r²SCAN on r²SCAN+rVV10 geometries predicts that a surface W atom (bonded to 10 W, and to P of the adsorbate; level with the adsorbate-free surface's top heavy atom) beside reacted BuPO3H2 (split into C4H10O2P (on W) and OH (on W)) on bare W(110) (coverage 0.67 per nm²) (remark: other products may be lower) has a ground-state Bader charge of W of 0.10 e and a Bader charge of W with the core hole (hole charge included) of -0.52 e.